Simulation summary

gas-phase dissociative electron attachment e⁻ + Al(OEt)3 → Al(OEt)2 + OEt⁻ by B2GP-PLYP-D3(BJ)//ωB97X-D3(BJ) (remark: not checked against measurements) => thermochemical threshold energy at 0 K 3.30 eV